DFT results

r2SCAN meta-GGA gives Sr2YScCu4Zn4 (C2/m) (remark: doubtful: the result may have an error that comes from the set-up or the analysis) an avg. 1NN shell distance (Cu site) of 2.662 angstrom.